Simulation summary

Task: estimate the r2SCAN+rVV10+SOC result for In7GaN5Sb3 (space group R3m, no. 160).
Answer: density of states within about 0.4 eV of the Fermi energy 0.207 states/eV per atom